First-principles data

Crystal	Functional	Remark	Result
one Ta atom on free-standing monolayer 1H-MoS2 with Nb in place of one Mo	rev-vdW-DF2 on r2SCAN+rVV10 geometries	the same calculation in r2SCAN+rVV10 missed its lab check	E_TS (through-sheet penetration, free atom = 0) -2.63 eV; relative energy of the pass-through transition state (zero: adatom on pristine sheet) 0.53 eV
W single atom on freestanding graphene with a one-hexagon pore whose 6 edge atoms are singly passivated by F	rev-vdW-DF2 on r2SCAN+rVV10 geometries	the same calculation in r2SCAN+rVV10 missed its lab check; the highest hop lies on one face, not in the crossing	E_TS (through-sheet penetration, free atom = 0) -0.51 eV; relative energy of the pass-through transition state (zero: adatom on pristine sheet) 0.16 eV
one iron atom on an unsupported 1T-SnS2 monolayer with two sulfur vacancies, one on each side, at the closest possible distance	r2SCAN+rVV10	this method missed its lab check	E_TS (through-sheet penetration, free atom = 0) -2.70 eV; energy relative to bulk Fe at the transition state for passing through 2.19 eV; relative energy of the pass-through transition state (zero: adatom on pristine sheet) 0.96 eV
lone Mg atom on a substrate-free pristine 1H-MoSe2 single layer	RPBE on r2SCAN+rVV10 geometries	the same calculation in r2SCAN+rVV10 missed its lab check; the saddle is unconfirmed	E_TS (through-sheet penetration, free atom = 0) 3.69 eV
one Bi atom on free-standing nanoporous graphene with a pore made by removing one carbon hexagon, its 6 rim atoms replaced by O	RPBE on r2SCAN+rVV10 geometries	the same calculation in r2SCAN+rVV10 missed its lab check; the top is a crossing of two electronic states	E_TS (through-sheet penetration, free atom = 0) 1.83 eV; relative energy of the pass-through transition state (zero: adatom on pristine sheet) 1.71 eV
Ta (single atom) / free-standing pristine 1L GaS	rev-vdW-DF2 on r2SCAN+rVV10 geometries	the same calculation in r2SCAN+rVV10 missed its lab check	E_TS (through-sheet penetration, free atom = 0) -2.90 eV
Rh adatom on freestanding 1H-MoS2 (monolayer, ε = 4% biaxial tension) with one S vacancy on each side, nearest to each other	r2SCAN+rVV10	this method missed its lab check; may not be converged	E_TS (through-sheet penetration, free atom = 0) -4.79 eV; energy relative to bulk Rh at the transition state for passing through 1.00 eV; relative energy of the pass-through transition state (zero: adatom on pristine sheet) -1.57 eV
isolated Pd atom on a suspended pristine 1T-HfS2 monolayer	RPBE on r2SCAN+rVV10 geometries	the same calculation in r2SCAN+rVV10 missed its lab check; may not be converged	E_TS (through-sheet penetration, free atom = 0) 0.23 eV
single Mo adatom on suspended graphene with a tetravacancy made by removing one C atom and its three neighbours, each of its 6 edge atoms terminated by one H	r2SCAN+rVV10	this method missed its lab check; may not be converged	E_TS (through-sheet penetration, free atom = 0) -1.24 eV; energy relative to bulk Mo at the transition state for passing through 4.75 eV; relative energy of the pass-through transition state (zero: adatom on pristine sheet) -0.94 eV
Cu single atom on freestanding graphene with a one-hexagon pore whose 6 edge atoms are singly passivated by H	HSE06+rVV10 on r2SCAN+rVV10 geometries	the same calculation in r2SCAN+rVV10 missed its lab check; the top is a crossing of two electronic states	E_TS (through-sheet penetration, free atom = 0) 0.59 eV; relative energy of the pass-through transition state (zero: adatom on pristine sheet) 0.84 eV
isolated rhenium atom on a free-standing hexagonal BN monolayer with a quadruple vacancy, formed by removing one B atom and the three atoms bonded to it	r2SCAN+rVV10	this method missed its lab check; the path didn't fully converge; a second code binds it more weakly	E_TS (through-sheet penetration, free atom = 0) -3.65 eV
single Ni atom on freestanding 1H-MoS2 monolayer with two adjacent S vacancies in the top S layer	rev-vdW-DF2 on r2SCAN+rVV10 geometries	the same calculation in r2SCAN+rVV10 missed its lab check; the top is a crossing of two electronic states	E_TS (through-sheet penetration, free atom = 0) -1.29 eV; relative energy of the pass-through transition state (zero: adatom on pristine sheet) 2.13 eV
isolated Li atom on defective free-standing ML 1T-HfS2 (one V_S, upper S sublayer)	HSE06+rVV10 on r2SCAN+rVV10 geometries	the same calculation in r2SCAN+rVV10 missed its lab check	E_TS (through-sheet penetration, free atom = 0) -0.31 eV; relative energy of the pass-through transition state (zero: adatom on pristine sheet) 2.43 eV
one Mo atom on free-standing monolayer 1H-MoS2 with a vacancy of one Mo and three of its S neighbours (cut from the upper face)	rev-vdW-DF2 on r2SCAN+rVV10 geometries	the same calculation in r2SCAN+rVV10 missed its lab check; a lower path may be missing	E_TS (through-sheet penetration, free atom = 0) -6.17 eV; relative energy of the pass-through transition state (zero: adatom on pristine sheet) -4.46 eV
isolated N atom on suspended monolayer h-BN with one B monovacancy	r2SCAN+rVV10	r2SCAN+rVV10 missed the one such barrier measured; changing places with one of the sheet's atoms may be far easier	relative energy ΔE at the permeation TS (vs. free atom) -7.36 eV; energy relative to ½ N2 (at the transition state for passing through) -2.59 eV; energy relative to an adatom on the pristine sheet (at the transition state for passing through) -7.18 eV
one chlorine atom on suspended graphene containing a single carbon vacancy	r2SCAN+rVV10	r2SCAN+rVV10 missed the one such barrier measured	relative energy ΔE at the permeation TS (vs. free atom) 1.12 eV; energy relative to ½ Cl2 (at the transition state for passing through) 2.41 eV